crystal	symmetry	case	method	remark	result
amorphous indium gallium zinc oxide with an atomic ratio of In:Ga:Zn = 1:2:1	-	In atom (neighbours O at 2.09, 2.13, 2.14, 2.16, 2.20 and 2.24 Å; nearest metal In at 3.09 Å), sample 1, generated by quenching, no defect introduced	r2SCAN	not checked against measurements; a learned potential made the glass	ΔEB(In 1s, initial state) with respect to the pristine-film In average -0.62 eV
NZr	Fm-3m, no. 225	C bound to the Zr vacancy, 1 N adjacent to C, host N shifted off the ideal sites, including the cost of creating the vacancy, reference states: diamond for C, pure Zr for the removed atom	r2SCAN	not checked against measurements	dissolution energy neglecting zero-point vibrations 5.57 eV
beta-Si3N4	P63/m	C on N's site next to a vacancy of N, charge +1, spin 1/2, on the N site with 3 Si at a mean 1.74 Å and the N site with 3 Si at a mean 1.74 Å, about C1 symmetry, nucleus: Si with 4 N at 1.72 to 1.75 Å, 4.47 Å from the atom with the most spin	HSE06	this charge is never the stable one; the isotropic part lacks core polarization	²⁹Si A-tensor principal component of least magnitude -6.06 MHz; median-magnitude eigenvalue of A(²⁹Si) -6.13 MHz; ²⁹Si HF tensor principal value Aii (largest in magnitude) -8.43 MHz
amorphous InGaZnO₄ surface with OH at an areal density of 6.9 nm⁻²	-	N atom (in a molecule with no bond to the surface; bonded to 2 C and Si; accepting an H bond from O) of intact adsorbed SiMe3(NMe2), at a coverage of 0.86/nm²	PBEsol ΔSCF on r2SCAN+rVV10 geometries	its lab check passed, but had no case like this; one small patch, and a learned potential made the glass; the surface is metastable, as it has a lower form	nitrogen 1s ionisation energy referred to the adsorbate-free surface's vacuum level after calibration against a single measured line 403.73 eV
cristobalite-like GeSe₂	I-42d, no. 122	As incorporated on the Ge sublattice	DD-RSH-CAM	-	shortest As–Se separation, defect charge +1 2.33 angstrom; off-center displacement of As (charge state +1) 0.01 angstrom; shortest As–Se separation, defect charge 0 2.39 angstrom; off-center displacement of As (charge state 0) 0.18 angstrom; shortest As–Se separation, defect charge -1 2.43 angstrom; off-center displacement of As (charge state -1) 0.47 angstrom
CMo	P-6m2, no. 187	Co dissolved, Δμi ≤ 0 and vacancy E_f ≥ 0 as the only bounds on the rich limits, no limits from other compounds	RPBE on r2SCAN geometries	not checked against measurements	equilibrium interstitial diffusion activation energy Q in the Mo-rich limit, measured from its lowest-energy site 4.75 eV; equilibrium interstitial diffusion activation energy Q in the C-rich limit, measured from its lowest-energy site 5.11 eV
gas-phase reaction BHI2 → BI + HI	-	-	r2SCAN-D4//PBE0-D3(BJ)	not checked against measurements	enthalpy change for the reaction at 298 K 353.4 kJ/mol
HfO₄Zr	Pc, no. 7	S incorporated on the O sublattice, polar o-phase, (001) planes stacked Hf/Zr/Hf/Zr, q = +2, O site with 2 × d(Hf–O) of 2.04–2.13 Å and 1 × d(Zr–O) of 2.17 Å	r2SCAN	-	net Bader charge of one oxygen atom located 1.7 Å from the centre of the defect -1.19 e; average partial charge from Bader analysis of 2 hafnium atoms 2.4 Å away from the defect center 2.55 e; net Bader charge of one zirconium atom located 2.5 Å from the centre of the defect 2.60 e; average partial charge from Bader analysis of 3 oxygen atoms 2.7 Å away from the defect center -1.33 e; average partial charge from Bader analysis of 2 oxygen atoms 2.8 Å away from the defect center -1.31 e; net Bader charge of one oxygen atom located 3.0 Å from the centre of the defect -1.34 e
Cu self-diffusion along the coincidence interface of Cu(111) with N-terminated TiN(111)	-	near-coincidence 4:3 cell, rotated through 30°, TiN layer under -2.4% and -2.4% in-plane strain	RPBE	the same calculation in r2SCAN missed its lab check; an idealized interface; may depend on the cell's width	Arrhenius activation energy for diffusion along [-101], including any point-defect formation term 0.51 eV; Arrhenius activation energy for diffusion along [1-21], including any point-defect formation term 0.51 eV; change in diffusion activation energy from bulk to boundary (direction of lowest activation energy) -1.18 eV
clean Co(0001) vs. SiOCH modelled as methylated a-SiO₂ with 2.8 Si-CH₃/nm² and 1.4 OH/nm²	-	initial uptake of bis(ethylcyclopentadienyl)ruthenium after the inhibitor butanal (100 Pa; a layer with a one-molecule gap in each cell wherever it stays), precursor pressure of 10 Pa	transition-state theory on r2SCAN+rVV10 (no better than guessing on published processes)	this method missed its lab check on sticking probabilities; first steps on ideal surfaces, not a film's selectivity; one patch of a glass that a learned potential made; the limits are for a further step that takes 1 s or no time; the slab may have a lower form; this approach missed its lab check on selectivity; uptake on Co(0001) is rough; uptake on SiOCH may be too high	lower bound on log10 of the ratio of uptake rates, Co(0001) to SiOCH, at 150 °C 3.0; upper end of the range of log10(rate on Co(0001) / rate on SiOCH) for uptake at 150 °C 7.0
reaction RuF* → Ru* + F* on Ru(0001) precovered with 7.9 SiF per nm²	-	in-plane cell area 1.02 nm²	harmonic transition-state theory on rev-vdW-DF2	this method missed its lab check on clean surfaces' barriers; the layer rearranges into a lower form than its reference; the layer has a lower arrangement that the search missed; the barrier may be too high, as the path starts above the reactants' lowest state; counts from the reactant's rearranged layer; the top may be too high, as its layer is in a higher form than the reactant's; the search may have missed a lower arrangement of the layer; a lower path, on which other bonds change too, may exist	log10 of the rate constant of the forward reaction in s⁻¹ at 200 °C -7.1; log10 of the rate constant of the forward reaction in s⁻¹ at 300 °C -3.6; log10 of the rate constant of the forward reaction in s⁻¹ at 400 °C -1.2
polar orthorhombic (Pca21) Hf₀.₅Zr₀.₅O₂ with Al on 6.25% of the cation sites and compensating vacancies on 1.56% of the O sites	-	(001) growth plane, -3% biaxial strain, disorder represented by a single quasi-random Hf₁₅Zr₁₅Al₂O₆₃ supercell	LDA	not checked against measurements	unit-cell parameter a 5.023 angstrom; lattice parameter b 4.828 angstrom; lattice constant c 5.108 angstrom
alpha-quartz SiO2	P3221	vacancy of O next to a vacancy of Si, charge +1, spin 1/2, about C1 symmetry, nucleus: O with 2 Si at 1.59 to 1.64 Å, 3.52 Å from the atom with the most spin	HSE06	this charge is never the stable one	isotropic hyperfine interaction with the oxygen-17 nucleus -5.32 MHz; ¹⁷O dipolar hyperfine coupling T (A∥ = a_iso + 2T) -6.60 MHz; electric quadrupole interaction constant eQV_zz/h of O-17 -5.26 MHz; quadrupole asymmetry parameter 0.35; spin density integrated over the atom's Voronoi cell 0.034 electrons; spin-up minus spin-down s occupation in the atom's PAW sphere 0.001 electrons
H2 adsorbed on Si(100)-(2×1), with one Cl on each dimer atom	-	coverage 0.85 per nm², intact	r2SCAN+rVV10	-	surface deformation energy 0.00 eV; molecular deformation energy on adsorption 0.00 eV; interaction energy between the deformed adsorbate and the deformed surface -0.04 eV; nonlocal vdW term of the adsorption energy -0.03 eV; zero-point energy change upon adsorption (ΔZPE) 0.03 eV; highest-frequency harmonic mode of the adsorbate 4411 cm-1
MgO	Fm-3m, no. 225	oxygen divacancy, charge +1, spin 1/2, about D2h symmetry, nucleus: Mg with 4 O at 2.05 to 2.11 Å, 3.03 Å from the atom with the most spin, mean of 2 alike	r2SCAN on HSE06 geometries	the isotropic part lacks core polarization	isotropic part of the ²⁵Mg hyperfine tensor 18.5 MHz; dipolar hyperfine constant b(²⁵Mg) with A∥ = a + 2b -1.65 MHz
bare W(110) versus amorphous SiO2 with 4.1 OH per nm²	-	initial uptake of (cyclopentadienyl)trimethoxohafnium with no inhibitor, precursor at 10 Pa	transition-state theory on r2SCAN+rVV10 (no better than guessing on published processes)	this method missed its lab check on sticking probabilities; first steps on ideal surfaces, not a film's selectivity; one patch of a glass that a learned potential made; the slab has a lower form; this approach missed its lab check on selectivity; uptake on W(110) may be too high	decadic logarithm of the uptake rate ratio r(W(110))/r(SiO₂) at 150 °C 0.0; decadic logarithm of the uptake rate ratio r(W(110))/r(SiO₂) at 250 °C 0.0; decadic logarithm of the uptake rate ratio r(W(110))/r(SiO₂) at 350 °C 0.6
amorphous gallium-zinc oxide (2:1 Ga:Zn)	-	O atom (bonded to 2 Ga and 1 Zn; 2.46 Å from the defect) at an O vacancy holding two H (charge 0; as two H on metals; the missing O was bonded to 3 Ga; nearest metals Ga at 1.6 Å, Ga at 2.2 Å, Ga at 3.1 Å, Zn at 3.2 Å and Ga at 3.3 Å)	LAK on r2SCAN geometries	such values missed their lab check; a learned potential made the glass	nuclear quadrupole coupling constant C_Q of ¹⁷O -5.19 MHz
aqueous cleavage of the Si-O bond of Si(OSi(OH)3)F2-OSi(OH)3 (a cluster model of SiO2) by H3PO4	-	with 3 extra explicit water molecules and 1 M etchant, via an associative route	ωB97M-V/SMD//B3LYP-D4	this method missed its lab check	free energy of the pre-reaction complex with respect to the isolated reactants at 25 °C 19.6 kJ/mol; Gibbs free energy of the intermediate (adduct) relative to the separated reactants at 25 °C 19.2 kJ/mol; free energy of the second transition state (Si–O bond breaking and 2 hydrogen transfers) with respect to the isolated reactants at 25 °C 51.4 kJ/mol; Gibbs free energy of the product complex relative to the separated reactants at 25 °C 32.2 kJ/mol
SiHF(SiH₃)₂ + H₂O reaction yielding SiF(OH)(SiH₃)₂ + H₂ in water	-	1 mol dm⁻³ in pure water, undissociated forms, no explicit solvent	ωB97M-V/C-PCM//B3LYP-D4	checked against only a few measurements	free-energy change ΔG from reactants to products at 25 °C -82.6 kJ/mol
amorphous indium gallium zinc oxide with an atomic ratio of In:Ga:Zn = 2:1:1	-	Zn atom (bonded to 5 O; to 4 O without the defect; 2.35 Å from the defect) at interstitial H (charge +1; as a hydroxyl; nearest metals Zn at 2.3 Å, Ga at 2.4 Å, Zn at 2.9 Å, Zn at 3.0 Å and In at 3.0 Å)	r2SCAN	such values missed their lab check; a learned potential made the glass; the structure isn't a minimum in HSE06	nuclear quadrupole coupling constant C_Q of ⁶⁷Zn 16.2 MHz; η (EFG) 0.21
gas-phase dissociation Ga(C5Me5)Me → Ga(C5Me5) + CH3	-	-	r2SCAN-D4//ωB97X-D3(BJ)	not checked against measurements	bond cleavage energy at 0 K 0.36 eV
gaseous OEt	-	name: ethoxyl radical	PBE0-D3(BJ)//ωB97X-D3(BJ)	not checked against measurements; a structure keeps a stray imaginary mode	IE_v 10.23 eV; IP_ad (cation rearranges during geometry optimization) 6.41 eV; vertical electron affinity EA_v 1.29 eV
silicon monovacancy near the interface of Si₄O₅N₂ with the (001) face of silicon	-	1.8 Å from interface 2 into the Si, bonded to 4 Si atoms	r2SCAN	one site in one model; includes a wider rearrangement of the stack; not converged with the cell's size; the same calculation in HSE06 missed its lab check	defect level (0/-1) above EV of silicon 0.44 eV
F-terminated α-Al₂O₃(0001) (10.2 F/nm²)	-	reaction Al* + 3 F* + 3 Hhfac(g) → Al vacancy + Al(hfac)3(g) + 3 HF(g) at a top Al atom (originally bonded to 3 F and 3 O), on a reconstructed surface, cell area 1.37 nm²	r2SCAN+rVV10	this method missed its lab check on which materials etch; the starting site has a lower form; the surface has many rebuilt forms, and lower ones may exist	overall reaction energy, normalised to the number of atoms removed 3.18 eV
elementary step Mo(acac)2* + H* → Mo(acac)* + acacH* over Mo(321)	-	Hacac: acetylacetone (enol), acac: acetylacetonate	RPBE//rev-vdW-DF2	a much lower path may exist; DFT didn't follow the whole path	activation energy Ea (reference: reactants adsorbed separately) 2.08 eV
Ca₂Hg	Pnma, no. 62	r2SCAN-optimized geometry with lattice parameters b < a < c	PBEsol + Boltzmann transport with a constant mean free path	the same calculation in r2SCAN missed its lab check; so anisotropic that a polycrystal's value can lie far from the mean	apparent carrier concentration from the magnitude of the mean Hall coefficient at 295 K 0.762 ×10²² cm⁻³; Hall mobility per nm of mean free path at 295 K 3.68 cm2/V·s
an O vacancy with added H near the interface of amorphous HfO2 on amorphous InGa3Zn2O8	-	0.7 Å into the amorphous InGa3Zn2O8 from interface 1	HSE06	one site in one model; a nearby site is lower; a lower state of another sort isn't counted; a lower structure may be missing; the passivant doesn't stay bonded at the defect; its depth differs with its charge; not checked against measurements	hydrogen binding energy with respect to interstitial H 4.9 Å into amorphous InGa₃Zn₂O₈ (positive = bound), Fermi level at the valence-band maximum of amorphous InGa₃Zn₂O₈ 0.11 eV; binding energy relative to interstitial H 4.9 Å into amorphous InGa₃Zn₂O₈, bound positive, midgap Fermi level of amorphous InGa₃Zn₂O₈ 0.11 eV; H binding energy relative to interstitial H 4.9 Å into a-InGa₃Zn₂O₈, positive if bound, EF at the CBM of a-InGa₃Zn₂O₈ 0.11 eV
isolated system of one neutral titanium atom and one neutral osmium atom	-	ΔE = E_pair − ΣE_atom, lowest electronic state identified	scalar-relativistic CCSD(T)	not checked against measurements; lacks spin-orbit coupling, which matters here	interaction potential at an internuclear distance of 1.6 Å -1.817 eV; interaction potential at an internuclear distance of 1.8 Å -4.721 eV
dissociative electron ionisation of an isolated BH₃(NH₃) molecule into BH₂(NH₃)⁺, atomic hydrogen and 2 outgoing electrons	-	-	CCSD(T)//ωB97X-D3(BJ)	not checked against measurements	thermodynamic energy threshold E_thr at 0 K 9.94 eV
monoclinic HfO₂	-	H interstitial complexed with N incorporated on the O sublattice, net charge -1, electron spin 1/2, host O site with 3 bonds to Hf averaging 2.08 Å, symmetry close to C1	HSE06	this charge is never the stable one	integrated spin density summed over all H sites 0.01 electrons; integrated spin density summed over all Hf sites 0.64 electrons; integrated spin density summed over all N sites 0.00 electrons; integrated spin density summed over all O sites 0.34 electrons
layered hexagonal (held flat) GaN with Sc on 50% of the cation sites, with the dopants filling whole columns along c	-	stress-free, Ga24Sc24N48 cell	PBEsol	-	unit-cell parameter a 3.518 angstrom; lattice constant c 4.494 angstrom
monoclinic O₂Zr	P2₁/c, no. 14	Ru incorporated on the Zr sublattice, total magnetic moment 0 μB for q = -2 and 1 μB for q = -3	DD-r2SCAN	a lower electronic state was found; one charge is never the lowest (negative U); the host also self-traps holes; such values missed their lab check	Eem for hole capture at q = -3 (vertical, if radiative) 2.92 eV